DFT results

reaction Ir(C2H4)2(acac)* + O* → Ir(CH3C(O)CC(CH3)O)(C2H4)2* + OH* on Ir(111) precovered with 7.4 O per nm², 1.61 nm² cell, acac: acetylacetonate
functional: optB88-vdW//rev-vdW-DF2
remark: the same calculation in rev-vdW-DF2 missed its lab check on clean surfaces' barriers; the clean surface's cell may differ in width
change in transition-state energy from the clean surface, with both energies relative to the gas: 1.44 eV

bond-breaking step CH$_3$CH$_2$I* → CH$_3$CHI* + hydrogen adatom on molybdenum (110) with a preadsorbed CO density of 10.7 nm⁻², slab cell with a surface area of 1.12 nm²
functional: rev-vdW-DF2
remark: this method missed its lab check on clean surfaces' barriers; the clean surface's value is doubtful
change in transition-state energy from the clean surface, with both energies relative to the gas: 2.14 eV

the reaction CH3OH* → CH3* + OH* on Ru(0001) precovered with 1.3 dmpd per nm², 1.59 nm² cell, dmpd: 2,4-dimethylpentadienyl
functional: r²SCAN+rVV10//rev-vdW-DF2
remark: the same calculation in rev-vdW-DF2 missed its lab check on clean surfaces' barriers; a structure isn't fully relaxed; the clean surface's cell may differ in width
change in transition-state energy from the clean surface, with both energies relative to the gas: -0.17 eV

reaction Rh(C2H4)2(acac)* → Rh(CH3C(O)CHC(CH2)O)(C2H4)2* + H* on Rh(211) precovered with 11.2 B per nm², 1.78 nm² cell, acac: acetylacetonate
functional: r²SCAN+rVV10//rev-vdW-DF2
remark: the same calculation in rev-vdW-DF2 missed its lab check on clean surfaces' barriers; the slab's lower magnetic state isn't used; it binds differently on the clean surface
change in transition-state energy from the clean surface, with both energies relative to the gas: 0.42 eV